We ran PBEsol on a nanosheet of ordered InSe₀.₅S₀.₅ (-1.2% biaxial strain in its plane) and found that its calculated lowest direct band-gap energy E_dir is 1.887 eV.
We ran PBE0@PBE on Hf2ZrS6 (space group C2/m) and found that its calculated lowest direct band-gap energy E_dir is 2.529 eV.
We ran HSE06@PBE on Ba1 Ge1 Hg1 Se4 (space group Ama2) (+3.6% shear strain between [001] and [010]) and found that its calculated lowest direct band-gap energy E_dir is 2.212 eV. When unstrained Ba1 Ge1 Hg1 Se4 (orthorhombic, Ama2) is measured, the band gap is 2.49 eV.
We ran PBEsol on wurtzite AlN (space group P63mc) (+2.4% uniaxial strain along [11-20]) and found that its calculated lowest direct band-gap energy E_dir is 3.936 eV. Experimentally, unstrained AlN (P63mc) has a band gap of 6.0 eV (direct).
We ran GW (G0W0@PBE) on Al3 As2 In1 Sb2 (space group Amm2) and found that its calculated lowest direct band-gap energy E_dir is 0.920 eV.
We ran r2SCAN+rVV10 on Bi1 Ge2 In1 S5 (space group P3m1) (remark: doubtful: the gap is so narrow that the bands may be crossed or inverted) and found that its calculated lowest direct band-gap energy E_dir is 0.109 eV.
When Ge2 O6 Ti1 (space group C222) (on the lattice of TiSi2O6) is calculated with PBE0, the calculated lowest direct band-gap energy E_dir is 6.966 eV.
We ran LDA on hexagonal Ge2Sb2Te5 (space group P-3m1) (-2% biaxial strain in the (0001) plane) (remark: doubtful: the gap is so narrow that the bands may be crossed or inverted) and found that its calculated lowest direct band-gap energy E_dir is 0.346 eV. When unstrained Ge2Sb2Te5 (hexagonal, P-3m1) is measured, the optical gap is 0.5 eV.
We ran PBE on Ba4 Hf1 O8 Sn1 (space group C2/m) and found that its calculated lowest direct band-gap energy E_dir is 3.736 eV.
When Ge1 N4 Si1 Sn1 (space group Pm) (-1.2% biaxial strain in the (100) plane) is calculated with PBE, the calculated lowest direct band-gap energy E_dir is 1.869 eV.
When GaAlN2 (space group P3m1) (-2% biaxial strain in the (0001) plane) is calculated with HSE06@PBE, the calculated lowest direct band-gap energy E_dir is 4.301 eV.
We ran HSE06 on O6 Pb1 Sr1 Ti2 (space group P4/mmm) and found that its calculated lowest direct band-gap energy E_dir is 3.399 eV.
We ran r²SCAN on ZrSnS2Se2 (space group P3m1) and found that its calculated lowest direct band-gap energy E_dir is 1.243 eV.
When α-HfNBr is calculated with PBE0@PBE, the calculated lowest direct band-gap energy E_dir is 3.979 eV.
When Hf1 O6 Pb2 Ti1 (space group I4mm) (at 5 GPa) is calculated with rev-vdW-DF2, the calculated lowest direct band-gap energy E_dir is 2.500 eV.
We ran HSE06 on tetragonal BaTiO₃ (space group P4mm) and found that its calculated lowest direct band-gap energy E_dir is 3.647 eV. Measurements on BaTiO3 (P4mm) find a smallest direct gap of 3.05 eV (298 K, optical absorption).